Computed values

tetragonal TaSbO5 (No. 129) | MACE-MPA-0 (machine-learned potential) (remark: without LO-TO splitting) | highest Γ-point phonon frequency 894 cm^-1
BaMgO2 (P4/nmm) | HSE | computed direct band gap 4.397 eV
orthorhombic CsKRb2Br4F4 (No. 38) | r²SCAN | harmonic average of the effective mass of holes over crystal directions 2.420 m₀ | highest Γ-point phonon frequency of the simulation cell 286.7 cm^-1 | mixing energy relative to CsRbBr2F2 and KRbBr2F2 in the I4mm structure 8.262 meV/atom
cubic Sc4O (No. 221) | GGA-PBEsol | formation energy per atom -1.17 eV/atom
rhombohedral GaAl3NAs3 (No. 160) | r²SCAN | volume per atom 19.8 A^3/atom
monoclinic CsRb2Ir3S6 (No. 8), under biaxial strain of -1% in the (001) plane | r²SCAN | computed direct band gap 1.660 eV
triclinic AlZn2SbSO5 (No. 1) | HSE | computed direct band gap 2.407 eV
MgAgSn (F-43m) | GGA-PBEsol | volume per atom 22.3 A^3/atom
Fe3PdN (Pm-3m) | SCAN | volume per atom 11.3 A^3/atom
hexagonal PtAg3 (No. 194) | GGA-PBEsol | B0 153 GPa
cubic NiAu7 (No. 225) | GGA-PBEsol | DOS near EF (about ±0.2 eV) 0.395 states/eV per atom
Ag2CuSi (P4/mmm) | GGA-PBEsol (remark: without LO-TO splitting) | highest Γ-point phonon frequency 194 cm^-1
Heusler MnNi2Al | r²SCAN | min. optical phonon freq. at Γ (imag. as negative) 194.7 cm^-1
Sr2MnSnO6 (I4/m), -2.4% biaxial strain in the (001) plane | GGA-PBEsol (remark: without LO-TO splitting) | highest Γ-point phonon frequency 787 cm^-1
monoclinic Ag2InGaSe2Te2 (No. 5) | r²SCAN | min. optical phonon freq. at Γ (imag. as negative) 23.06 cm^-1
AlAsO4 (Cmmm) | GGA-PBEsol | harmonic average of the effective mass of holes over crystal directions 1.236 m₀ | Hill shear modulus 147.6 GPa | isotropic Young's modulus in the Voigt–Reuss–Hill (VRH) scheme 363.6 GPa | Hill-averaged Poisson ratio 0.231 | polycrystalline longitudinal elastic wave velocity vl 9.137 km s⁻¹ | transverse wave speed cT in a polycrystalline solid 5.402 km s⁻¹
tetragonal Ta2Si3C4Ge (No. 119) | HSE | formation energy per atom 0.28 eV/atom
orthorhombic CrB4 (No. 71), under biaxial strain of +0.8% in the (001) plane | r²SCAN (remark: without LO-TO splitting) | highest Γ-point phonon frequency 953 cm^-1
orthorhombic Co4Al2InGe (No. 47) | HSE (remark: doubtful) | highest Γ-point phonon frequency of the simulation cell 310.9 cm^-1
cubic Hf2MoPd (No. 225) | r²SCAN | formation energy per atom -0.44 eV/atom
LiCuZn2 (Immm) | r2SCAN+SOC | volume per atom 12.7 A^3/atom
hexagonal NaAgSe (No. 194) | HLE16 | harmonic average of the effective mass of holes over crystal directions 0.331 m₀
Ti2Co2Cu (Immm) | EAM (force field) (remark: without LO-TO splitting) | highest Γ-point phonon frequency 348 cm^-1
monoclinic CaLaLiS3 (No. 12) | GGA-PBEsol | transverse wave speed cT in a polycrystalline solid 2.733 km s⁻¹ | Debye temperature ΘD from the average sound velocity 321.9 K